Calculated properties

We ran HSE06 on MgSiF6 [I4/m, tetragonal] and found that its net spin moment is 0.00 μB per atom.

We ran r²SCAN on Zn2(BO3)Br [R-3c] and found that its net spin moment is 0.00 μB per atom.

We ran r2SCAN+rVV10 on Tl4ZrO4 [C2/m] and found that its net spin moment is 0.00 μB per atom.

When TaK3S4 [Pnma, orthorhombic] is calculated with r2SCAN+rVV10, the net spin moment is 0.00 μB per atom.

We ran HSEsol on Sn2RbCl5 [I4/mcm, tetragonal] and found that its net spin moment is 0.00 μB per atom.

We ran r²SCAN on AlGaTiGe [I-4m2, tetragonal] and found that its net spin moment is 0.00 μB per atom.

When Os2Mg2Li4O9 [C2/m, monoclinic] is calculated with r²SCAN, the net spin moment is 0.35 μB per atom.

We ran r2SCAN+rVV10 on LuBiO3 [Pnma] and found that its net spin moment is 0.00 μB per atom.

When SnRbF3 [P2_1/m, monoclinic] is calculated with rev-vdW-DF2, the net spin moment is 0.00 μB per atom.

We ran r²SCAN on K2NiF4-type Ba2RuO4 [I4/mmm] (remark: the magnetic order is undecided) and found that its net spin moment is 0.29 μB per atom.

When RbNi3Te3 [Fmmm] is calculated with r2SCAN+rVV10 (remark: the magnetic order is undecided), the net spin moment is 0.24 μB per atom.

We ran r²SCAN on ZnMg8Ce [C2/m, monoclinic] and found that its net spin moment is 0.09 μB per atom.

We ran r²SCAN on Ba2NiRuO6 [Fm-3m] and found that its net spin moment is 0.40 μB per atom.

We ran r²SCAN on SnGd2 [P6_3/mmc, hexagonal] and found that its net spin moment is 5.33 μB per atom.

When Mg3Fe3O8 [C2/m] is calculated with r2SCAN+U, the net spin moment is 0.00 μB per atom.

When KIF2 [P4/mmm, tetragonal] is calculated with r²SCAN, the net spin moment is 0.00 μB per atom.

We ran PBE on VSrCsO4 [Cmcm, orthorhombic] and found that its net spin moment is 0.00 μB per atom.

We ran PBE+U on Fe2Tl3Cl9 [P-3m1, trigonal] and found that its net spin moment is 0.00 μB per atom.

We ran r2SCAN+U on spinel CoCr2O4 [Fd-3m] and found that its net spin moment is 0.43 μB per atom. Measurements on it find a saturation moment per atom of 0.0257 μB (spinel).

We ran r²SCAN on CsPbBi [C2221] and found that its net spin moment is 0.00 μB per atom.

We ran PBEsol on Ni2LiH2 [P-3m1, trigonal] and found that its net spin moment is 0.00 μB per atom.

We ran PBE on NiCrSi2 [P2_1, monoclinic] and found that its net spin moment is 0.00 μB per atom.

We ran r²SCAN on Sn6PtLa2 [Cmmm, orthorhombic] and found that its net spin moment is 0.00 μB per atom.

We ran r2SCAN+rVV10 on K3BiTe3 [P213] and found that its net spin moment is 0.00 μB per atom.